| Crystal | Space group | Functional | Result |
|---|---|---|---|
| CuNpF6 | I4/m | r2SCAN | calculated band gap 0.77 eV |
| hexagonal Ti4C2PS | #187 | r2SCAN | resistivity times mean free path along worst axis 24.9 ×10⁻¹⁶ Ω m² |
| monoclinic AlZn11Sc | #12 | r2SCAN | formation energy -0.15 eV/atom |
| tetragonal TiCaN2 | #129 | r2SCAN | electron mass (in the ab plane) 0.23 m_e |
| monoclinic BiRb | #14 | r²SCAN+rVV10 | hole mass (along b) 0.63 m_e; hole mass (at 4° from c) 4.5 m_e; hole mass (at 4° from the normal to the bc plane) 8.0 m_e |
| trigonal TcNaRbF6 | #163 | r2SCAN | energy above hull 24 meV/atom; cohesive energy 4.30 eV/atom; density 3.20 g/cm³ |
| trigonal PdNi2Sb6 | #162 | r2SCAN | plasma frequency 3.63 eV; rms Fermi velocity 5.56 ×10⁵ m/s; resistivity times mean free path 22.5 ×10⁻¹⁶ Ω m²; lowest plasma frequency 3.28 eV; highest plasma frequency 4.25 eV; resistivity times mean free path along best axis 17.9 ×10⁻¹⁶ Ω m² |
| cubic CuRhHfSc | #216 | r2SCAN | bulk modulus 143 GPa |